Simulation summary

Calculations on Y$_{2}$MgCu$_{2}$ [C2/c, No. 15] with DFT-r2SCAN yield a d$_{NN}$(Cu–Cu) of 2.38 Å, a NN Mg–Cu separation of 2.75 Å and a NN Y–Cu separation of 2.93 Å.